r²SCAN+U gives tetragonal DyNiPtO4 [P4/mmm] an energy of formation of -1.7 eV/atom. r²SCAN+rVV10 predicts that orthorhombic MgRu2Te5 [Pca2_1] has an energy of formation of -0.5 eV/atom. r²SCAN predicts that Zr2Mn5Sn3 [P4mm] has an energy of formation of -0.2 eV/atom. r²SCAN gives cubic ZrTi2Nb [Fm-3m] an energy of formation of 0.1 eV/atom. r²SCAN+rVV10 predicts that Cu2CoSe3 [P321] has an energy of formation of -0.2 eV/atom. r²SCAN predicts that orthorhombic Y9C [Cmcm] has an energy of formation of -0.1 eV/atom. r²SCAN gives triclinic CuHfF2 [P1] an energy of formation of -2.5 eV/atom. r²SCAN+rVV10 predicts that trigonal PdScAlTe5 [P3m1] (nonmagnetic calculation) has an energy of formation of -0.7 eV/atom. r²SCAN gives cubic LiCo2Si [Fm-3m] an energy of formation of -0.3 eV/atom. r²SCAN+rVV10 gives orthorhombic HfVFe [Imma] an energy of formation of -0.2 eV/atom. r²SCAN gives orthorhombic VCu2Zn [Imm2] an energy of formation of -0.1 eV/atom. Experimentally, PtO2 (phase not stated) has a formation enthalpy of -134 kJ/mol (298 K). r²SCAN gives trigonal PtO2 (platinum(IV) oxide) [P-31m] an energy of formation of -0.5 eV/atom. r²SCAN+rVV10 predicts that LuMgTiH7 [P-3] has an energy of formation of -0.5 eV/atom. r²SCAN+U predicts that rhombohedral Sr2Ti2AsF5 [R-3m] has an energy of formation of -3.1 eV/atom. r²SCAN gives monoclinic Fe2AlSi [P2_1] an energy of formation of -0.2 eV/atom. r²SCAN gives trigonal CoNi2 [P-3m1] an energy of formation of 0.0 eV/atom. r²SCAN+U gives orthorhombic HgNi3O4 [Pmmm] an energy of formation of -0.9 eV/atom. r²SCAN+U+rVV10 predicts that monoclinic VMoF8 [P2_1/c] has an energy of formation of -2.8 eV/atom. r²SCAN predicts that orthorhombic Mn3Zn2Ge5 [P2_12_12_1] has an energy of formation of 0.1 eV/atom. r²SCAN+rVV10 gives orthorhombic Al2SnO5 [Cmcm] an energy of formation of -2.7 eV/atom. r²SCAN+rVV10 predicts that Y2TaS5 [P-3] has an energy of formation of -1.9 eV/atom. r²SCAN+rVV10 predicts that triclinic HgWI6 [P-1] has an energy of formation of -0.1 eV/atom. r²SCAN predicts that Hf3Ni4Bi4 [I-42m] has an energy of formation of -0.4 eV/atom. Experiment gives CuF2(H2O)2 (C2/m) a formation enthalpy of -1.3341 eV/atom (single crystal, 298.15 K). r²SCAN predicts that orthorhombic CuF2·2H2O [Pna2_1] has an energy of formation of -1.3 eV/atom. r²SCAN gives rhombohedral Al2CO (aluminum monoxycarbide) [R-3m] an energy of formation of -1.4 eV/atom. r²SCAN+U gives monoclinic La5Mo2O12 [C2] an energy of formation of -3.3 eV/atom. r²SCAN gives trigonal TaSiO4 [P3] an energy of formation of -2.9 eV/atom. r²SCAN predicts that orthorhombic Zr3CoC [Cmcm] has an energy of formation of -0.5 eV/atom. r²SCAN predicts that tetragonal Fe4CoAl4Ge [P4/m] has an energy of formation of -0.2 eV/atom. r²SCAN+rVV10 predicts that tetragonal Sn(OH)Br [P-42_1c] has an energy of formation of -1.1 eV/atom. r²SCAN gives hexagonal Na2ZnGe [P6_3/mmc] an energy of formation of -0.2 eV/atom. r²SCAN gives orthorhombic Ti2MoC3 [Pnma] an energy of formation of -0.7 eV/atom.